dielectric-dependent PBE0 run on film of Ta2O5 on 4H-SiC (remark: a learned potential made the glass) finished: calculated E_g (insulator) = 5.68 eV
r²SCAN+rVV10 run on Fm-3m NaBr(110) on P42/mmc PtS(101) finished: interface separation energy = 0.541 J/m², d_min (film–substrate) = 2.52 Å, potential step due to the interface dipole = -1.50 eV
r2SCAN meta-GGA run on orthorhombic YHfZr7Al3 (Cmmm), partner: MgO(001) finished: work of adhesion to the (001) face of MgO calculated with the r²SCAN meta-GGA = 1.75 J/m²
HSE06 hybrid DFT run on infinite-layer SrCuO2 (P4/mmm) finished: calculated energy gap = 2.2 eV [expt.: SrCuO2 (phase not stated): optical gap = 1.8 eV]